Simulation summary

pseudolyonsite (copper(II) orthovanadate)
functional: r²SCAN
nearest-neighbour bond length d(V–O): 1.67 angstrom
nearest-neighbour bond length d(Cu–O): 1.90 angstrom

CrCl2F (Immm)
functional: r2SCAN+U+rVV10
nearest-neighbour bond length d(Cr–F): 1.91 angstrom
nearest-neighbour bond length d(Cr–Cl): 2.35 angstrom